{"compound": "AlAsSiS", "space_group": "P3m1, trigonal", "system": "two-dimensional crystal, 2-layer-thick film", "method": "HSE06+D3", "cleavage energy Ecl [J/m²]": 0.23}
{"compound": "CaPS3", "space_group": "R-3, rhombohedral", "system": "two-dimensional crystal, 4-layer-thick film", "method": "HSE06+D3", "cleavage energy Ecl [J/m²]": 0.19}
{"compound": "TaWReS6", "space_group": "Cm", "system": "sheet, 2 layers", "method": "r2SCAN+D3(BJ)", "cleavage energy Ecl [J/m²]": 0.47}
{"compound": "KPb2C2O6F", "space_group": "P63/mmc, hexagonal", "system": "two-dimensional crystal, layer count 1", "method": "r2SCAN+rVV10", "cleavage energy Ecl [J/m²]": 0.66}
{"compound": "VSe2H", "space_group": "R3m, rhombohedral", "system": "two-dimensional crystal, layer count 1", "method": "vdW-DF3-opt1", "cleavage energy Ecl [J/m²]": 0.33}
{"compound": "W3S4Te2", "space_group": "Cm, monoclinic", "system": "two-dimensional crystal, layer count 1", "method": "SevenNet-0+D3(BJ) (machine-learned potential)", "cleavage energy Ecl [J/m²]": 0.58}
{"compound": "Lu2CAt2", "space_group": "P-3m1, trigonal", "system": "two-dimensional crystal, 2-layer-thick film", "method": "rVV10", "cleavage energy Ecl [J/m²]": 0.39}
{"compound": "HfS2 (hafnium disulphide)", "space_group": "R-3m, rhombohedral", "system": "two-dimensional crystal, 3-layer-thick film", "method": "r2SCAN+rVV10", "cleavage energy Ecl [J/m²]": 0.29}
{"compound": "Y2CBr2", "space_group": "R-3m, rhombohedral", "system": "two-dimensional crystal, 2-layer-thick film", "method": "r2SCAN+D3(BJ)", "cleavage energy Ecl [J/m²]": 0.26}
{"compound": "Sn5Ge3O8", "space_group": "Pmm2", "system": "sheet, 1 layer", "method": "rev-vdW-DF2", "cleavage energy Ecl [J/m²]": 0.43}
{"compound": "W2Mo3S4Se6", "space_group": "Cm", "system": "sheet, 2 layers", "method": "PET-OMat-S+D3(BJ) (machine-learned potential)", "cleavage energy Ecl [J/m²]": 0.55}
{"compound": "WSTe", "space_group": "P63mc", "system": "sheet, 1 layer", "method": "PET-OMat-S+D3(BJ) (machine-learned potential)", "cleavage energy Ecl [J/m²]": 0.62}
{"compound": "SbSeO", "space_group": "C2, monoclinic", "system": "two-dimensional crystal, 2-layer-thick film", "method": "r2SCAN+D3(BJ)", "cleavage energy Ecl [J/m²]": 0.41}
{"compound": "InSbS2Se", "space_group": "P21/m", "system": "sheet, 2 layers", "method": "r2SCAN+D3(BJ)", "cleavage energy Ecl [J/m²]": 0.47}
{"compound": "InGaSe2", "space_group": "Pmma", "system": "sheet, 1 layer", "method": "r2SCAN+D3(BJ)", "cleavage energy Ecl [J/m²]": 0.25}
{"compound": "ZnPS3", "space_group": "P-1, triclinic", "system": "two-dimensional crystal, layer count 1", "method": "r2SCAN+D3(BJ)", "cleavage energy Ecl [J/m²]": 0.28}